Computed values

Ruddlesden-Popper Ba2ZrO4 in I4/mmm, Sr atom occupying a Zr lattice site (SrZr), site fraction 1/5 | r²SCAN | net μ_spin per cell: 2 μB | maximum atom-resolved spin moment: 0.447 μB
Mg2LaNbN4 in Pmn2_1, Pr atom occupying a La lattice site (PrLa), site fraction 1/4 | PBEsol | net μ_spin per cell: 2 μB | maximum atom-resolved spin moment: 1.825 μB